Q: What does r²SCAN give for Mo(Be) Σ3 (112)/[1-10] symmetric tilt grain boundary, bcc Mo host with Be at the boundary (energetically preferred interstitial position, 0.73 nm² of boundary area per solute atom) (remark: this method missed its lab check)?
A: The segregation energy from a substitutional site in bulk Mo (negative if bound) is 1.72 eV.